First-principles data

When monoclinic CaSi2O5 is calculated with r2SCAN shifted to the HSE06 gap, the onset of direct absorption at 1 per μm is 7.49 eV, the calculated onset above band gap is 0.54 eV, the onset of direct absorption at 10 per μm is 8.44 eV, the direct absorption at 589 nm is 0.00 per μm and the efficiency of an ideal solar cell 0.5 μm thick by direct absorption is 0.0 %.